First-principles data

intermetallic Sc₂NbZn (space group P4/mmm, tetragonal), neutral Sc_Zn center, 32-atom simulation cell
functional: r²SCAN
average displacement of first-nearest-neighbor atoms away from the defect site: 0.037 angstrom
maximum host-atom displacement Δr_max: 0.106 angstrom